Crystal & Symmetry & Theory & Result \\
\hline
Rb2AuNpO6 & I4/mmm & DFT-r2SCAN & energy spacing of the two uppermost valence bands 0.26 eV \\
La2MgBi4 & P-4m2 & r2SCAN+rVV10 & bulk elastic modulus 48 GPa \\
VFeRhIr & I-4m2 & DFT-r2SCAN & electric field gradient (EFG) V_zz at vanadium nuclei 0.84 ×10²¹ V/m²; electric field gradient asymmetry η at the vanadium nucleus 0.00; absolute value of eQV_zz/h at the vanadium nucleus 1.06 MHz; highest NQR transition frequency for V 0.227 MHz; electric field gradient (EFG) V_zz at iron nuclei 1.83 ×10²¹ V/m²; electric field gradient asymmetry η at the iron nucleus 0.00 \\
monoclinic Ca3Cu3(AsO4)4 & P21/c, monoclinic & DFT-r2SCAN & elastic stiffness constant C11 108 GPa; elastic stiffness constant C12 25.6 GPa; elastic stiffness constant C13 46.4 GPa; elastic stiffness constant C22 98.6 GPa; elastic stiffness constant C23 47.1 GPa; elastic stiffness constant C33 157 GPa \\
orthorhombic MgPtSn & Pnma, orthorhombic & DFT-r2SCAN & L* value 77; CIELAB a* (+ red, − green) 3; CIE 1976 b* coordinate 0.00; C* 3 \\
trigonal CsGd(SO4)2 & P-3, trigonal & DFT-r2SCAN & μ_0M_s 0.37 T \\
orthorhombic Ca4GaSn3 & Pmm2, orthorhombic & DFT-r2SCAN & number of electrons in occupied 4s states per Ga atom 1.5; occupied Ga 4s band center relative to the Fermi level -5.86 eV; number of electrons in occupied 4p states per Ga atom 2.9; occupied Ga 4p band center relative to the Fermi level -1.69 eV; number of electrons in occupied 5s states per Sn atom 1.6; occupied Sn 5s band center relative to the Fermi level -7.44 eV \\
monoclinic K3MgPu2O9 & Cm, monoclinic & r2SCAN+U & average Bader charge of K 0.85 e; average Bader charge of Mg 1.78 e; average Bader charge of Pu 2.70 e; average Bader charge of O -1.08 e \\